Computed values

rhombohedral KNbO3 (R3m) was studied in r2SCAN+rVV10, where its density equals 4.65 g/cm³, its energy above competing phases equals -90 meV/atom and its cohesive energy equals 6.08 eV/atom. In experiments on KNbO3 (distorted perovskite, Amm2), the density is 4.62 g/cm³.
Within r²SCAN, Ti$_{3}$TeS$_{4}$ (No. 166) is found to have a density of 4.14 g/cm³, an energy above competing phases of 36 meV/atom, a cohesive energy of 4.95 eV/atom and a states at Fermi level of 0.47 per eV per atom.
Within r²SCAN, LiP3H2 (Pc) is found to have a density of 1.64 g/cm³ and a cohesive energy of 2.96 eV/atom.
Within r2SCAN+rVV10, Cs2As6Te (P1) is found to have a density of 4.05 g/cm³, an energy above competing phases of 97 meV/atom and a cohesive energy of 2.84 eV/atom.
Within r²SCAN, OsCa$_{15}$O$_{16}$ (No. 229) is found to have a density of 4.06 g/cm³, an energy above competing phases of 93 meV/atom and a cohesive energy of 5.64 eV/atom.
Within r2SCAN+rVV10, In$_{5}$Pd$_{3}$RbCs$_{2}$ (No. 164) is found to have a density of 4.83 g/cm³, an energy above competing phases of 57 meV/atom, a cohesive energy of 2.99 eV/atom and a states at Fermi level of 0.49 per eV per atom.
Within r²SCAN, Z-phase TaCrN (No. 129) is found to have a density of 12.30 g/cm³, an energy above competing phases of 83 meV/atom, a cohesive energy of 6.23 eV/atom and a states at Fermi level of 0.30 per eV per atom.
Within r²SCAN, Sr6HfZr2Ge2SiO18 (P-3) is found to have a density of 6.14 g/cm³, an energy above competing phases of 32 meV/atom and a cohesive energy of 6.23 eV/atom.
Within r2SCAN+rVV10, Ni$_{3}$CuTe$_{4}$ (No. 12) is found to have a density of 8.39 g/cm³, an energy above competing phases of 74 meV/atom, a cohesive energy of 3.74 eV/atom and a states at Fermi level of 0.62 per eV per atom.
BiBa$_{3}$LiTe$_{2}$ (No. 64) was studied in r2SCAN+rVV10, where its density equals 5.41 g/cm³, its energy above competing phases equals 53 meV/atom and its cohesive energy equals 3.85 eV/atom.
Within r2SCAN+U, Mg30CoFeO32 (P4/mmm) is found to have a density of 3.77 g/cm³ and an energy above competing phases of 6 meV/atom.
Pd$_{2}$IrSb$_{2}$Te (No. 62) was studied in r²SCAN, where its density equals 10.38 g/cm³, its energy above competing phases equals 128 meV/atom, its cohesive energy equals 4.12 eV/atom and its states at Fermi level equals 0.52 per eV per atom.